First-principles data

compound  symmetry  theory  remark  result
Sr6CuAu2  Pnnm, no. 58  r2SCAN  -  3d orbital population per Cu atom (occupied states) 9.9; band center ε_3d − EF of occupied Cu states -2.99 eV; 5d orbital population per Au atom (occupied states) 9.9; band center ε_5d − EF of occupied Au states -4.92 eV
HfZrTiNiPd3As4  Pm, no. 6  r2SCAN  -  Vzz(Hf) -7.92 ×10²¹ V/m²; EFG asymmetry parameter η at the Hf site 0.03; size of the Hf NMR quadrupolar coupling CQ 646 MHz; highest NQR transition frequency for Hf 138 MHz; Vzz(Zr) -4.68 ×10²¹ V/m²; EFG asymmetry parameter η at the Zr site 1
ScNb2C2  C2/c  r2SCAN  metallic, and in good metals electrons carry most of the heat  bulk/shear modulus ratio 1.80; longitudinal sound velocity vL 7.29 km s⁻¹; speed of sound (transverse waves) 4.12 km s⁻¹; mean sound velocity vm 4.58 km s⁻¹; θ_Debye 569 K; minimal lattice thermal conductivity (k_min) 1.5 W/m·K
RuRh3Al4  Pmmm, no. 47  r2SCAN  -  density of electronic states at εF 0.17 per eV per atom
Sr2Pt4GaSb3  P-4m2, no. 115  r2SCAN  -  distance between the nearest platinum and gallium atoms 2.62 Å; distance between the nearest platinum and antimony atoms 2.62 Å; distance between the nearest strontium and antimony atoms 3.49 Å
CaW2Al4  I4/mmm  r2SCAN  -  unscreened plasma frequency 4.09 eV; rms Fermi velocity ⟨v_F²⟩^(1/2) 4.72 ×10⁵ m/s; product of resistivity and mean free path 14.5 ×10⁻¹⁶ Ω m²; ωp,min 3.53 eV; maximum plasma energy ħω_p 4.35 eV; ρλ along the most favorable axis 12.8 ×10⁻¹⁶ Ω m²
CaAgAl  Pnma, no. 62  r2SCAN  -  cell volume per atom 22.1 Å³/atom
HfNbMoIr  F-43m, no. 216  r2SCAN  metallic, and in good metals electrons carry most of the heat  bulk/shear modulus ratio 2.12; longitudinal sound velocity vL 5.20 km s⁻¹; speed of sound (transverse waves) 2.80 km s⁻¹; mean sound velocity vm 3.12 km s⁻¹; θ_Debye 363 K; minimal lattice thermal conductivity (k_min) 0.91 W/m·K
C10H10Br2O6  Cc  r2SCAN+rVV10 shifted to the HSE06 gap  -  photon energy at which the direct absorption coefficient reaches 1 μm⁻¹ 3.71 eV; calculated absorption onset relative to the band gap 0.01 eV; photon energy at which the direct absorption coefficient reaches 10 μm⁻¹ 3.71 eV; direct-transition absorption coefficient α(589 nm) 0.00 per μm; ideal solar cell efficiency for a 0.5 μm thick absorber with direct absorption only 0.5 %
KTiS2  R3m, no. 160  r2SCAN  -  spin polarization P of the electric current 100 %
La3Cu2Al3  Cmcm  r2SCAN  -  distance between the nearest copper and aluminum atoms 2.53 Å; distance between the nearest lanthanum and copper atoms 3.08 Å; distance between the nearest lanthanum and aluminum atoms 3.10 Å
K4Y3NpS8  R-3m, no. 166  r2SCAN+rVV10 shifted to the HSE06 gap  -  calculated absorption onset relative to the band gap 0.04 eV; photon energy at which the direct absorption coefficient reaches 10 μm⁻¹ 3.24 eV; direct-transition absorption coefficient α(589 nm) 3.1 per μm; ideal solar cell efficiency for a 0.5 μm thick absorber with direct absorption only 23.6 %